hexagonal CaZrAu2Ga2 (P-6m2, #187) by r²SCAN -> Ga 4p PDOS per atom integrated over occupied states 2.7, occupied Ga 4p band center relative to the Fermi level -2.87 eV
La$_{2}$SiO$_{4}$Se (Pbcm) by r2SCAN shifted to the HSE06 gap -> threshold energy for direct absorption of 1 per micrometer 3.86 eV, computed optical absorption onset relative to E$_{g}$ 0.11 eV, threshold energy for direct absorption of 10 per micrometer 4.01 eV, direct optical absorption coefficient α at λ = 589 nm 0.00 per μm, maximum theoretical PV efficiency for a 0.5-micrometer-thick absorber (direct absorption only) 0.1 %
CuInHfS3 (P21/m) by r²SCAN -> conduction-band density-of-states effective mass 1.4 m_e, N$_{C}$ (300 K) 4e+19 cm^-3, gap to the next-higher conduction band 0.21 eV, effective mass of holes 1.4 m_e, hole density-of-states effective mass 3.0 m_e, effective valence band density of states (300 K) 1.3e+20 cm^-3
Ni3CuC (Pm-3m) by r²SCAN -> net magnetization 0.20 T, Fermi-level spin polarization 52 %